formula & space group & case & method & remark & result \\
\hline
amorphous InGaZnO_x (In/Ga/Zn molar ratio 4/1/1) & - & In atom (bonded to 6 O; 3.75 Å from the defect) at an O vacancy (charge +2; the missing O was bonded to 2 In and 1 Ga; nearest metals Ga at 2.2 Å, In at 2.3 Å, In at 2.4 Å, Zn at 3.0 Å and In at 3.0 Å) & HSE06 on r2SCAN geometries & such values missed their lab check, which had only other elements; a learned potential made the glass; includes a lasting rearrangement of the glass; the sign means little, as η is near 1 & quadrupole coupling constant C_Q of ¹¹⁵In 193 MHz \\
1L WSe2 covered by amorphous HfO2 & - & O atom (bonded to 2 Hf at 1.93 to 1.98 Å with an angle of 109°; 3.0 Å from the defect's centre; 1.2 Å into the amorphous HfO2 from the interface) at an O dangling bond (backed by one Hf) with Cl in place of the O (charge 0; 1.2 Å into the amorphous HfO2 from the interface) in a stack & HSE06 on HSE06+D3(BJ) geometries & one small model of the interface & ground-state IAO charge of O -0.74 e \\
the third intermediate in the aqueous cleavage of the Si-O bond of SiF3-OSiH3 (a cluster model of SiO2) by HF & - & 6 further explicit waters, etchant at 1 mol/L, associative path; at this point: adduct & ωB97M-V/SMD//B3LYP-D4 & - & Si–O(leaving group) Wiberg bond index 0.41; IAO atomic charge at the Si centre 1.99 e; IAO charge q(O) of the leaving atom -0.85 e \\
GaAs:Ca (F-43m, [Ca] = 1.4×10²¹ cm⁻³, 6.25% of the Ga sublattice) & - & periodic array of neutral dopants, at the undoped r2SCAN lattice, site symmetry -43m & DFT-r2SCAN & not checked against measurements & average distance from Ca to its nearest neighbors 2.734 Å; Ca off-centering distance 0.00 Å; average nearest-neighbor distance of the replaced atom in the undoped crystal 2.454 Å \\
amorphous In-Ga-O with In:Ga = 2:1 & - & O atom (bonded to 3 In and 1 Ga; 3.53 Å from the defect) at an O vacancy holding two H (charge +2; as one H on metal and a hydroxyl; the missing O was bonded to 1 In and 2 Ga; nearest metals Ga at 1.8 Å, Ga at 2.0 Å, In at 2.6 Å, In at 3.3 Å and In at 3.3 Å) & HSE06 on r2SCAN geometries & such values missed their lab check; a learned potential made the glass; includes a lasting rearrangement of the glass & oxygen-17 quadrupolar coupling C_Q -3.83 MHz \\
amorphous-phase Y2Si2O7 & - & one H2 molecule, at one cell's bottleneck, in a ring of 3 Y and 3 O atoms, centred 1.86 Å from the nearest atom of the undisturbed glass, closest contact H to O 1.86 Å & r2SCAN+rVV10 & not checked against measurements; a learned potential made the glass; bonds of the glass change; a lower path may be missing & Ea for permeation (highest transition state on the easiest route through the glass vs. the free gas) 1.43 eV; migration barrier from the lowest-energy site to the highest saddle point on the most favorable path through the glass 1.52 eV; ΔZPE (permeation barrier) 0.21 eV \\
bilayer of GaSe-type GaInS2 (S-In-Ga-S from the bottom) on GaSe-type GaInS2 (S-Ga-In-S from the bottom) midway between AbbA BccB and AbbA CaaC stacking & - & sites lettered from the bottom, anions in capitals & r2SCAN+rVV10 & not checked against measurements & E − E(AbbA BccB) 14.37 meV per unit cell; interlayer gap Δz between the interfacial atomic planes 3.205 Å \\
monoclinic HfO2 & P21/c & Zr on Hf's site next to a vacancy of O, charge +1, spin 1/2, on the O site with 3 Hf at a mean 2.08 Å, about C1 symmetry, nucleus: O with 4 Hf at 2.10 to 2.29 Å, 6.01 Å from the atom with the most spin & r2SCAN on HSE06 geometries & in a test radical the isotropic part was over 25% off the all-electron value & ¹⁷O isotropic hyperfine coupling constant -13.6 MHz; anisotropic ¹⁷O hyperfine coupling constant b (A∥ = a + 2b) -1.51 MHz \\